First-principles data

compound & functional & remark & harmonic ΔG$_{ads}$ at 200 °C, 10 Pa [eV] & harmonic ΔG$_{ads}$ at 300 °C, 10 Pa [eV] & harmonic ΔG$_{ads}$ at 400 °C, 10 Pa [eV] \\
\hline
adsorbed WI$_3$ on Si-terminated tetragonal WSi$_2$(112) & r²SCAN+rVV10//rev-vdW-DF2 & the same calculation in rev-vdW-DF2 missed its lab check on binding energies & -4.60 & -4.30 & -4.00 \\